When planar-constrained hexagonal h-AlN doped with Si on 6.25% of cation sites and charge-balanced by 2.08% cation vacancies (stress-free, one quasi-random Al44Si3N48 cell) is calculated with HSE06 on r2SCAN+rVV10 geometries (remark: not checked against measurements), the relative energy with respect to the wurtzite phase is 215.1 meV per formula unit.

We ran DFT-PBEsol on rock salt Al0.75Sc0.25N with Lu on 12.5% of the cation sites (stress-free, one quasi-random Al30Sc12Lu6N48 cell) (remark: the same calculation in r2SCAN+rVV10 missed its lab check) and found that its relative energy with respect to the wurtzite phase is 69.9 meV per formula unit.

We ran r2SCAN+rVV10 on layered hexagonal (held flat) AlN with In on 16.7% of the cation sites, with the dopants confined to every second basal plane (stress-free, Al40In8N48 cell) (remark: not checked against measurements) and found that its relative energy with respect to the wurtzite phase is 334.2 meV per formula unit.

When ZnO:Ca (8.33 cat%), layered hexagonal structure with the layers fixed flat (stress-free, one quasi-random Zn44Ca4O48 cell) is calculated with r2SCAN+rVV10 (remark: not checked against measurements), the relative energy with respect to the wurtzite phase is 92.1 meV per formula unit.

When AlN:Er (50 cat%), layered hexagonal structure with the layers fixed flat (stress-free, one quasi-random Al24Er24N48 cell) is calculated with DFT-r2SCAN (remark: not checked against measurements), the relative energy with respect to the wurtzite phase is 146.2 meV per formula unit.

We ran DFT-PBEsol on Ga₀.₇₅Sc₀.₂₅N:Y (8.33 cat%), layered hexagonal structure with the layers fixed flat (stress-free, one quasi-random Ga32Sc12Y4N48 cell) (remark: not checked against measurements) and found that its relative energy with respect to the wurtzite phase is 198.2 meV per formula unit.

When Mg/O co-doped Al₀.₇₅Sc₀.₂₅N (4.17% Mg on metal sites, 4.17% O on anion sites) constrained to the flat-layered hexagonal geometry (stress-free, one quasi-random Al34Sc12Mg2N46O2 cell) is calculated with HSE06 on r2SCAN+rVV10 geometries (remark: not checked against measurements), the relative energy with respect to the wurtzite phase is 107.7 meV per formula unit.

We ran DFT-r2SCAN on zinc blende AlN doped with 25% Sc on the cation sites (stress-free, one quasi-random Al36Sc12N48 cell) (remark: not checked against measurements) and found that its relative energy with respect to the wurtzite phase is 32.7 meV per formula unit.

When rock-salt AlN co-doped with 12.5 at.% Ca and 12.5 at.% Si (cation basis) (stress-free, one quasi-random Al36Ca6Si6N48 cell) is calculated with HSE06 on r2SCAN+rVV10 geometries (remark: the same calculation in r2SCAN+rVV10 missed its lab check), the relative energy with respect to the wurtzite phase is 412.3 meV per formula unit.

When rocksalt-structured Al₀.₇₅Sc₀.₂₅N with substitutional La at a cation fraction of 4.17% (stress-free, one quasi-random Al34Sc12La2N48 cell) is calculated with HSE06 on r2SCAN+rVV10 geometries (remark: the same calculation in r2SCAN+rVV10 missed its lab check), the relative energy with respect to the wurtzite phase is 286.0 meV per formula unit.

When zinc blende AlN doped with 16.7% Gd on the cation sites (stress-free, one quasi-random Al40Gd8N48 cell) is calculated with r2SCAN+rVV10 (remark: not checked against measurements), the relative energy with respect to the wurtzite phase is 73.8 meV per formula unit.

When AlN:Cr (4.17 cat%), layered hexagonal structure with the layers fixed flat (stress-free, one quasi-random Al46Cr2N48 cell) is calculated with DFT (LDA) (remark: not checked against measurements), the relative energy with respect to the wurtzite phase is 144.8 meV per formula unit.

When sphalerite-type GaN with Zn and Si occupying 12.5% and 12.5% of the cation sublattice, respectively (stress-free, one quasi-random Ga36Zn6Si6N48 cell) is calculated with DFT-PBEsol (remark: not checked against measurements), the relative energy with respect to the wurtzite phase is -28.2 meV per formula unit.

We ran DFT-r2SCAN on rock salt AlN with Cr on 8.33% of the cation sites (stress-free, one quasi-random Al44Cr4N48 cell) (remark: the same calculation in r2SCAN+rVV10 missed its lab check; an electronic state is unsure) and found that its relative energy with respect to the wurtzite phase is 188.1 meV per formula unit.

We ran r2SCAN+rVV10 on zinc blende GaN with Mg on 16.7% of the cation sites and Ti on 16.7% of the cation sites (stress-free, one quasi-random Ga32Mg8Ti8N48 cell) (remark: not checked against measurements) and found that its relative energy with respect to the wurtzite phase is 15.9 meV per formula unit.

We ran DFT-r2SCAN on Si-doped rocksalt Al₀.₆₇Sc₀.₃₃N with Si on 18.8% of cation sites and charge-compensating cation vacancies on 6.25% (stress-free, one quasi-random Al20Sc16Si9N48 cell) (remark: the same calculation in r2SCAN+rVV10 missed its lab check) and found that its relative energy with respect to the wurtzite phase is 203.2 meV per formula unit.